Computed values

ωB97M-V//r²SCAN+rVV10 gives the ligand transfer F* + BCl3 → Cl* + BFCl2, which hands Cl to a top Ga atom (originally bonded to 3 F and 2 O) on fluorinated β-Ga2O3 (010) surface with an F coverage of 11.6 nm⁻² (in-plane supercell area: 1.37 nm2) (remark: r2SCAN+rVV10 missed its lab check on barriers; no saddle was found; the ligand ends on another atom; the surface is metastable, as it has a lower form) an activation barrier (from the adsorbed state) of 0.54 eV. HSE06-D3(BJ)//r²SCAN+rVV10 with a ωB97M-V cluster correction gives the etch step (*Si)2GeCl2 + HCl(g) → (*Si)GeCl3 + *SiH (HCl breaking the Ge-Si back bond; once the site has reacted with 1 HCl) on dimerized Si0.5Ge0.5(100)-(2×1) with all dimer atoms singly capped by chlorine (Ge site with initial bond lengths Ge-Cl 2.17, 2.19 Å and Ge-Si 2.41, 2.43 Å, breaking the 2.43 Å bond, 1.22 nm² cell) (remark: r2SCAN+rVV10 missed its lab check on barriers; includes the strain of a crowded layer; one random arrangement of the alloy) an activation barrier (from the adsorbed state) of 2.23 eV, a transition-state energy (relative to the separated reactants) of 2.04 eV, a reverse barrier of 2.42 eV and an overall barrier (largest rise from any state to a later one) of 2.23 eV. RPBE//r²SCAN+rVV10 gives the reaction NH3(g) + C2H5* → NH2* + C2H6(g) (exchange with a surface group; the molecule's H atom bonds to the surface group's C atom, and the rest of the molecule stays on the surface) at a surface Ga atom on otherwise clean GaN(10-10) surface (H on an adjacent N, 1.32 nm² surface cell) (remark: not checked against measurements) an activation barrier (from the adsorbed state) of 1.50 eV, a transition-state energy (relative to the separated reactants) of 0.51 eV and a reverse barrier (from the adsorbed products) of 0.36 eV. r²SCAN+rVV10 predicts that the reaction O-H* + O-In(NMe2)2* → (O)2In(NMe2)* + HNMe2 (later ligand exchange; following O-H* + In(NMe2)3 → O-In(NMe2)2* + HNMe2; the grafted In is bonded to two O of the surface) on hydroxylated bixbyite In2O3(111), OH_br density = 3.4 nm⁻² (br = bridging) (1.78 nm² simulation cell) (remark: this method missed its lab check on barriers) has an activation barrier of 0.06 eV and a reverse barrier (from the adsorbed products) of 0.06 eV. HSE06-D3(BJ)//r²SCAN+rVV10 gives the reaction O-SnBr3* + H2O → O-SnBr2(OH)* + HBr (co-reactant's ligand exchange; following O-H* + SnBr4 → O-SnBr3* + HBr; the grafted Sn is bonded to one O of the surface) on α-cristobalite SiO2(101) surface with 4.9 single silanol groups/nm² (computational cell spanning 1.63 nm^2) (remark: r2SCAN+rVV10 missed its lab check on barriers) an activation barrier (from the adsorbed state) of 1.15 eV, a transition-state energy (relative to the separated reactants) of 0.25 eV, a reverse barrier (from the adsorbed products) of 0.10 eV and an overall barrier (largest rise from any state to a later one, desorption included) of 1.55 eV. rev-vdW-DF2//r²SCAN+rVV10 predicts that the reaction N-H* + SnMe(NMe2)3 → N-SnMe(NMe2)2* + HNMe2 (first ligand exchange) on β-Si3N4(0001) surface with 6.0 NH2/nm² and 6.0 NH/nm² (computational cell spanning 1.50 nm^2) (remark: r2SCAN+rVV10 missed its lab check on barriers) has an activation barrier (from the adsorbed state) of 0.79 eV, a transition-state energy (relative to the separated reactants) of 0.12 eV, a reverse barrier (from the adsorbed products) of 1.05 eV and an overall barrier (largest rise from any state to a later one, desorption included) of 0.79 eV. ωB97M-V//r²SCAN+rVV10 predicts that the ligand transfer F* + BCl3 → Cl* + BFCl2, which hands Cl to a top Li atom (originally bonded to 5 F) on (100) facet of LiF (in-plane supercell area: 1.18 nm2) (remark: r2SCAN+rVV10 missed its lab check on barriers; a lower path may exist; the saddle may be that of another motion) has an activation barrier (from the adsorbed state) of 0.54 eV, a transition-state energy (relative to the separated reactants) of -0.28 eV and a reverse barrier (from the adsorbed state) of 0.45 eV. ωB97M-V//r²SCAN+rVV10 gives the reaction MeOH → OMe* + H* (dissociative adsorption) on InP(110) surface, no adsorbates or surface termination groups (1.47 nm² simulation cell) (remark: r2SCAN+rVV10 missed its lab check on barriers) an activation barrier (from the adsorbed state) of 1.67 eV, a transition-state energy (relative to the separated reactants) of 0.65 eV and a reverse barrier of 1.12 eV. RPBE//r²SCAN+rVV10 predicts that the etch step (*As)2(*AsCl)GaCl → the surface without it + GaCl(g) (GaCl leaving; once the site has reacted with 1 Cl2) on uncovered GaAs (110) crystal face (lateral cell size: 1.35 nm²) (remark: not checked against measurements; a spin crossing wasn't calculated; a structure isn't fully relaxed; it's only for a move to another site; the saddle may be that of another motion) has an activation barrier of 2.00 eV and a reverse barrier (from the adsorbed products) of 1.09 eV. HSE06-D3(BJ)//r²SCAN+rVV10 gives the reaction C2H5* + H* → C2H6(g) (recombinative desorption) at an adatom and the nearest rest atom (N-C2H5 and In-H) on otherwise H-covered InN(0001)-2×2 with N adatoms (1.30 nm² cell) (remark: r2SCAN+rVV10 missed its lab check on barriers) an activation barrier of 4.19 eV and a reverse barrier (from the adsorbed products) of 2.60 eV. r²SCAN+rVV10 predicts that the ligand transfer F* + AlCl(CH3)2 → Cl* + AlF(CH3)2, which hands Cl to a top Y atom (originally bonded to 8 F) on YF3(010) (1.66 nm² cell) (remark: this method missed its lab check on barriers; a higher saddle may lie on the way; a lower path may exist) has an activation barrier (from the adsorbed state) of 0.33 eV, a transition-state energy (relative to the separated reactants) of -1.28 eV, a reverse barrier (from the adsorbed products) of 0.81 eV and an overall barrier (largest rise from any state to a later one, desorption included) of 1.99 eV. rev-vdW-DF2//r²SCAN+rVV10 gives the etch step *TiF + *O + HF(g) + HF(g) → *TiF-F + *O-H + HF(g) (HF splitting its H-F bond over TiF and O, with a second HF as the proton's relay) on fluorinated anatase TiO2(001), with 4.7 terminal F per nm² (1.28 nm² cell) (remark: not checked against measurements; a higher saddle may lie on the way; the saddle covers only a later part of the step) an activation barrier (from the adsorbed state) of 0.48 eV, a transition-state energy (relative to the separated reactants) of -0.67 eV and an overall barrier (largest rise from any state to a later one, desorption included) of 0.55 eV. HSE06-D3(BJ)//r²SCAN+rVV10 with a ωB97M-V cluster correction predicts that the etch step (*Ge)(*GeH)GeF2 → the surface without it + GeF2(g) (GeF2 leaving; once the site has reacted with 1 HF) on Ge(110) with a monolayer of H (one on each outermost Ge atom) (lateral cell size: 1.36 nm²) (remark: r2SCAN+rVV10 missed its lab check on barriers) has an activation barrier of 1.74 eV and a reverse barrier (from the adsorbed products) of 0.98 eV. HSE06-D3(BJ)//r²SCAN+rVV10 predicts that the ligand transfer F* + Hacac → acac* + HF, which hands acac to a top Ca atom (originally bonded to 7 F) on (111) facet of CaF2 (in-plane supercell area: 1.52 nm2) (remark: r2SCAN+rVV10 missed its lab check on barriers; a lower path may exist) has an activation barrier (from the adsorbed state) of 0.75 eV, a transition-state energy (relative to the separated reactants) of -0.15 eV, a reverse barrier (from the adsorbed products) of 0.11 eV and an overall barrier (largest rise from any state to a later one, desorption included) of 1.33 eV. HSE06-D3(BJ)//r²SCAN+rVV10 predicts that the reaction Ga(CH3)3(g) + NH2* → NH(Ga(CH3)2)* + CH4(g) (exchange with a surface group; the two bonds swap partners) at a surface Al atom on otherwise clean AlN(10-10) surface (H on an adjacent N, 1.23 nm² surface cell) (remark: not checked against measurements; other bonds change too; the reference surface relaxed to a lower form; the surface rearranged as it relaxed) has an activation barrier (from an intermediate) of 1.85 eV, a transition-state energy (relative to the separated reactants) of -1.45 eV and a reverse barrier (from an intermediate) of 1.79 eV. RPBE//r²SCAN+rVV10 gives the ligand transfer F* + AlCl(CH3)2 → Cl* + AlF(CH3)2, which hands Cl to the added Zn atom (originally bonded to 5 F) on ZnF2(110) + 1 ZnF2 unit (in-plane supercell area: 1.65 nm2) (remark: r2SCAN+rVV10 missed its lab check on barriers; a higher saddle may lie on the way) an activation barrier (from the adsorbed state) of 0.13 eV, a transition-state energy (relative to the separated reactants) of -1.14 eV and a reverse barrier (from the adsorbed products) of 0.50 eV. RPBE//r²SCAN+rVV10 predicts that the reaction O-H* + O-HfCl3* → (O)2HfCl2* + HCl (later ligand exchange; following O-H* + HfCl4 → O-HfCl3* + HCl; the grafted Hf is bonded to two O and one OH of the surface) on amorphous Ta2O5 with 4.7 OH per nm² (1.27 nm² cell) (remark: r2SCAN+rVV10 missed its lab check on barriers; may be largely strain; one patch of a glass that a learned potential made) has an activation barrier (largest rise from a minimum to a saddle) of 0.82 eV, a reverse barrier (from an intermediate) of 0.27 eV and an overall barrier (largest rise from any state to a later one, desorption included) of 0.82 eV. r²SCAN+rVV10 predicts that the reaction O-InEt2* + H2O → O-InEt(OH)* + C2H6 (co-reactant's ligand exchange; following O-H* + InEt3 → O-InEt2* + C2H6; the grafted In is bonded to one O and one OH of the surface) on hydroxylated wurtzite ZnO(0001), with 5.6 bridging OH per nm² (1.08 nm² cell) (remark: this method missed its lab check on barriers; a higher saddle may lie on the way; the barrier may be largely the molecule's release from another site; the polar slab has an unscreened field; the saddle covers only a later part of the step) has an activation barrier (from the adsorbed state) of 1.52 eV and a transition-state energy (relative to the separated reactants) of 0.09 eV. r²SCAN+rVV10 gives the etch step (*Si)3SiI + HI(g) → (*Si)2SiI2 + *SiH (HI breaking the Si-Si back bond) on Si(111) with a monolayer of H (one on each outermost Si atom) (lateral cell size: 1.15 nm²) (remark: this method missed its lab check on barriers) an activation barrier (from the adsorbed state) of 2.12 eV, a transition-state energy (relative to the separated reactants) of 1.92 eV, a reverse barrier of 1.15 eV and an overall barrier (largest rise from any state to a later one) of 2.12 eV. RPBE//r²SCAN+rVV10 gives the reaction O-H* + ZnEt2 → O-ZnEt* + C2H6 (first ligand exchange) on hydroxylated bixbyite Y2O3(111), with 3.1 bridging OH per nm² (1.94 nm² cell) (remark: r2SCAN+rVV10 missed its lab check on barriers) an activation barrier (from the adsorbed state) of 0.63 eV, a transition-state energy (relative to the separated reactants) of 0.89 eV, a reverse barrier (from the adsorbed products) of 1.28 eV and an overall barrier (largest rise from any state to a later one, desorption included) of 0.89 eV. rev-vdW-DF2//r²SCAN+rVV10 predicts that the ligand transfer F* + Al(CH3)3 → CH3* + AlF(CH3)2, which hands CH3 to a top Zr atom (originally bonded to 6 F; already with 1 CH3 in place of as many F) on β-ZrF4 (100) surface (in-plane supercell area: 1.54 nm2) (remark: r2SCAN+rVV10 missed its lab check on barriers; a lower path may exist) has an activation barrier (from the adsorbed state) of 0.53 eV, a transition-state energy (relative to the separated reactants) of -0.33 eV and a reverse barrier (from the adsorbed products) of 0.10 eV. RPBE//r²SCAN+rVV10 predicts that the etch step CHF3(g) → CHF2 (on 2 Ru) + F (on 1 Ru) (CHF3 breaking its C-F bond) on bare Ru(0001) (1.01 nm² cell) (remark: not checked against measurements; a lower path may exist; its electronic state is in doubt) has an activation barrier (from the adsorbed state) of 1.80 eV, a transition-state energy (relative to the separated reactants) of 2.04 eV, a reverse barrier of 1.73 eV and an overall barrier (largest rise from any state to a later one) of 2.04 eV. rev-vdW-DF2//r²SCAN+rVV10 predicts that the reaction N-Ti(NEtMe)3* + NH3 → N-Ti(NH2)(NEtMe)2* + HNEtMe (co-reactant's ligand exchange; following N-H* + Ti(NEtMe)4 → N-Ti(NEtMe)3* + HNEtMe; the grafted Ti is bonded to one N of the surface) on TiN(111) surface with every next-layer N site occupied by NH (0.93 nm² simulation cell) (remark: r2SCAN+rVV10 missed its lab check on barriers; a lower path may exist) has an activation barrier (from the adsorbed state) of 1.81 eV, a transition-state energy (relative to the separated reactants) of 1.49 eV, a reverse barrier (from an intermediate) of 2.36 eV and an overall barrier (largest rise from any state to a later one, desorption included) of 1.81 eV. r²SCAN+rVV10 predicts that the reaction Si-O + HBr → Si-Br + H-O of one molecule with one Si-O bond in amorphous phase of MgSiO3 (reaction at the bond whose TS lies lowest of those examined) (remark: barely checked against measurements; a learned potential made the glass; probably about 0.2 eV too low, to judge by coupled cluster on molecules; the search is unsure in glasses with a metal; the molecule may have easier ways to react; a higher saddle may lie on the way; includes the molecule's move from another atom, where it may react more easily) has an activation barrier (from the molecule's lowest state beside the bond) of 0.04 eV.